Calculated properties

Q: What does HSE give for phosphorus replacing oxygen in ordered Hf0.5Zr0.5O2 (space group P-1, no. 2) (chemically ordered alloy, 2i lattice site, neighbour shell of 1 Hf, 2 Zr and 1 O with mean radius 2.20 Å)?
A: The nearest-neighbour P–O distance, charge state +5 is 1.57 Å, the off-centre displacement of the P atom at charge +5 is 1.34 Å, the nearest-neighbour P–O distance, charge state +3 is 1.64 Å, the off-centre displacement of the P atom at charge +3 is 1.36 Å, the nearest-neighbour P–O distance, charge state +1 is 1.76 Å and the off-centre displacement of the P atom at charge +1 is 1.36 Å.

Q: What does DD-RSH-CAM give for phosphorus replacing hafnium in tetragonal HfO2 (remark: this charge state isn't settled)?
A: The nearest-neighbour P–O distance, charge state +1 is 1.55 Å, the off-centre displacement of the P atom at charge +1 is 0.00 Å, the nearest-neighbour P–O distance, charge state -1 is 1.60 Å, the off-centre displacement of the P atom at charge -1 is 0.72 Å, the nearest-neighbour P–O distance, charge state -3 is 1.70 Å and the off-centre displacement of the P atom at charge -3 is 1.05 Å.

Task: estimate the DD-RSH-CAM result for phosphorus replacing oxygen in tetragonal PbTiO3 (space group P4mm, no. 99) (site 1b, first coordination shell 1 × Ti, average site–Ti distance 1.76 Å).
Answer: nearest-neighbour P–O distance, charge state +7 1.53 Å, off-centre displacement of the P atom at charge +7 2.52 Å, nearest-neighbour P–Ti distance, charge state -1 2.27 Å and off-centre displacement of the P atom at charge -1 0.11 Å

Task: estimate the r²SCAN result for phosphorus replacing oxygen in tetragonal ZrO2.
Answer: nearest-neighbour P–O distance, charge state +7 1.67 Å, off-centre displacement of the P atom at charge +7 1.64 Å, nearest-neighbour P–O distance, charge state +1 1.73 Å and off-centre displacement of the P atom at charge +1 0.33 Å

Q: What does r²SCAN give for interstitial P in ferroelectric LiTaO3 (space group R3c)?
A: The nearest-neighbour P–O distance, charge state +5 is 1.73 Å, the nearest-neighbour P–O distance, charge state +3 is 1.66 Å, the nearest-neighbour P–O distance, charge state -1 is 1.79 Å and the nearest-neighbour P–Li distance, charge state -3 is 2.27 Å.

Task: estimate the r²SCAN result for phosphorus replacing hafnium in hafnon (HfSiO4).
Answer: nearest-neighbour P–O distance, charge state -3 1.83 Å and off-centre displacement of the P atom at charge -3 0.56 Å